{"compound": "TaCdZnN3", "space_group": "C2/m", "method": "PBEsol+U", "remark": "doubtful: it includes the strain energy of another functional's geometry", "enthalpy of mixing ΔH_mix from the C2/m end members Cd2TaN3 and Zn2TaN3 [meV/atom]": 18.25}
{"compound": "Ta2CdZn3N6", "space_group": "C2", "method": "PBEsol", "remark": "doubtful: the cell and its end members may not have kept one structure", "enthalpy of mixing ΔH_mix from the C2/m end members Cd2TaN3 and Zn2TaN3 [meV/atom]": -51.32}